{"compound": "diplatinum silicide", "space_group": "P31m, trigonal", "system": "Sn_Pt (11-fold site), 1/18 substitution", "method": "SCAN+rVV10", "electronic DOS in a window of about ±0.4 eV centered on the Fermi energy [states/eV per atom]": 0.241}
{"compound": "Ru2NiAl3", "space_group": "P4/mmm", "system": "(101) surface, 8.4 Å film", "method": "HSE06", "electronic DOS in a window of about ±0.2 eV centered on the Fermi energy [states/eV per atom]": 0.336}
{"compound": "Al₇AsP₃Sb₃", "space_group": "R3m, rhombohedral", "method": "HSE06", "computed width of the largest electronic gap close to EF [eV]": 0.829, "computed gap between the highest occupied and lowest unoccupied levels [eV]": 0.829}
{"compound": "BaS3", "space_group": "Aea2", "system": "(100) surface, 10.3 Å film", "method": "r2SCAN+SOC", "conduction band minimum below the vacuum level [eV]": 3.04}